Computed values

Q: What does PET-OMat-S (machine-learned potential) give for GeRuSi (Pnma)?
A: The atomic volume is 15.0 Å^3/atom.

Task: estimate the rVV10 result for C₄H₆I₂N₂Zn (Cmcm) (remark: without LO-TO splitting).
Answer: highest phonon wavenumber at q = 0 (without LO–TO splitting) 3051 1/cm

Task: estimate the r2SCAN meta-GGA result for Ba₅Hf₄Te₁₃ (I4/mmm).
Answer: atomic volume 36.5 Å^3/atom

Q: What does DFT (PBEsol) give for LuFeSi (P-62m)?
A: The Poisson's ratio (Voigt–Reuss–Hill average) is 0.263, the isotropic aggregate VP is 4.479 km s⁻¹, the vt (polycrystal) is 2.539 km s⁻¹ and the θD from elastic constants is 334.8 K.

Task: estimate the DFT (PBEsol) result for CoPd₇B₄ (Amm2).
Answer: calculated density 10.51 g/cm3, average nearest-neighbour interatomic distance 2.184 Å, length of lattice vector a 7.531 Å, lattice parameter b 4.713 Å, cell parameter along the c axis 7.542 Å and mean bond length between the Pd site and its 15 nearest neighbours 2.689 Å

Q: What does HSE06 hybrid DFT give for Nb2CoCu (I4/mmm)?
A: The D(E) averaged from about 0.2 eV below to about 0.2 eV above EF is 0.704 states/eV per atom.

Task: estimate the MACE-MPA-0 (machine-learned potential) result for YAgCuPb (F-43m).
Answer: heat of formation -0.21 eV atom⁻¹

Q: What does r2SCAN meta-GGA give for SrAg2Te2 (I4/mmm)?
A: The heat of formation is -0.80 eV atom⁻¹.